DFT results

[r2SCAN+rVV10] GaRb₅Cl₆ (space group C2/m): electron effective mass m* = 1.30 mₑ
[r2SCAN+rVV10] TmLaNa₂Te₄ (space group P2/m): electron effective mass m* = 0.52 mₑ
[r2SCAN] NaGdMgWO6 (space group P21): electron effective mass m* = 3.30 mₑ
[r2SCAN+U] FeTlNa₂O₄ (space group P2/m): electron effective mass m* = 0.38 mₑ
[r2SCAN] GaLuF₆ (space group Fm3̄m): electron effective mass m* = 0.57 mₑ
[r2SCAN+rVV10] Br (space group Cmce): electron effective mass m* = 2.30 mₑ
[r2SCAN+rVV10] BiN₉ (space group P1̄): electron effective mass m* = 1.20 mₑ
[r2SCAN] Pb₂RaBrF₅ (space group P4/nmm): electron effective mass m* = 0.50 mₑ
[r2SCAN+rVV10] C2H2BF3IN (space group P21/c): electron effective mass m* = 6.20 mₑ
[r2SCAN] Bi₉Si₆O₂₆ (space group P1): electron effective mass m* = 5.80 mₑ
[r2SCAN] Sc₂EuO₄ (space group Fd3̄m): electron effective mass m* = 0.84 mₑ
[r2SCAN+rVV10] C18H10F8 (space group P-1): electron effective mass m* = 26.00 mₑ
[r2SCAN+rVV10] GaTlCl₄ (space group Pnma): electron effective mass m* = 1.30 mₑ
[r2SCAN] Na₄CmO₄ (space group C2/m): electron effective mass m* = 4.30 mₑ
[r2SCAN+rVV10] In₂ZnTeS₃ (space group P1): electron effective mass m* = 0.20 mₑ
[r2SCAN] Ti₃Bi₄O₁₂ (space group C2/m): electron effective mass m* = 0.69 mₑ
[r2SCAN+rVV10] GeS (space group I4/m): electron effective mass m* = 0.61 mₑ
[r2SCAN+rVV10] C₃₄H₃₂N₂S₂ (space group P1̄): electron effective mass m* = 1.30 mₑ
[r2SCAN+U+rVV10] CrO(AsO4) (space group P21/c): electron effective mass m* = 6.70 mₑ
[r2SCAN] Y₂DyNa₃S₆ (space group C2/m): electron effective mass m* = 0.56 mₑ
[r2SCAN+U+rVV10] VIn₃Na₃Cl₈ (space group R3̄m): electron effective mass m* = 0.63 mₑ
[r2SCAN] PtS2 (space group Fd-3m): electron effective mass m* = 0.44 mₑ
[r2SCAN] BeCdS₂ (space group P4̄m2): electron effective mass m* = 0.26 mₑ
[r2SCAN] CaTiP₂O₈ (space group P3̄m1): electron effective mass m* = 1.30 mₑ
[r2SCAN+U+rVV10] Ni₃MgF₈ (space group R3̄m): electron effective mass m* = 8.30 mₑ
[r2SCAN] Cd₃As₂O₈ (space group P1̄): electron effective mass m* = 0.30 mₑ
[r2SCAN+rVV10] C₁₈H₁₄F₄I₂N₂S₂ (space group P1̄): electron effective mass m* = 9.30 mₑ
[r2SCAN+rVV10] C₄H₁₂N₂O₁₃Sr₂ (space group P1̄): electron effective mass m* = 33.00 mₑ
[r2SCAN+rVV10] CdPrCsTe₃ (space group Cmcm): electron effective mass m* = 0.59 mₑ
[r2SCAN+rVV10] Rb2NaLuCl6 (space group Fm-3m): electron effective mass m* = 0.59 mₑ
[r2SCAN+rVV10] Pb4SnPoS4 (space group R3m): electron effective mass m* = 0.15 mₑ
[r2SCAN] Na4MgSi2Se6 (space group C2): electron effective mass m* = 0.79 mₑ